compound, space group, functional, result
NiFeP, Pnma, r²SCAN, density 7.25 g/cm³; energy above competing phases -11 meV/atom; cohesive energy 4.67 eV/atom; states at Fermi level 0.25 per eV per atom
perovskite LuNdO3, -, r2SCAN+rVV10, density 8.65 g/cm³; energy above competing phases -5 meV/atom
FeMn, Pmma, r²SCAN, density 6.88 g/cm³; energy above competing phases 138 meV/atom; cohesive energy 3.81 eV/atom; states at Fermi level 0.57 per eV per atom
chalcopyrite SnBeP2, -, r²SCAN, density 3.96 g/cm³; energy above competing phases 4 meV/atom; cohesive energy 3.75 eV/atom
Zn2Cd3Se4S, Imm2, r2SCAN+rVV10, density 5.38 g/cm³; energy above competing phases 26 meV/atom; cohesive energy 2.89 eV/atom
Ti2HfGe, Cmcm, GGA-PBEsol, density 8.40 g/cm³; energy above competing phases 14 meV/atom; states at Fermi level 0.66 per eV per atom
Y4BS3, R-3m, r2SCAN+rVV10, density 4.64 g/cm³; energy above competing phases 117 meV/atom; cohesive energy 5.92 eV/atom; states at Fermi level 0.39 per eV per atom
MgAuZn2, Fm-3m, r²SCAN, density 9.33 g/cm³; energy above competing phases 87 meV/atom; cohesive energy 2.25 eV/atom; states at Fermi level 0.19 per eV per atom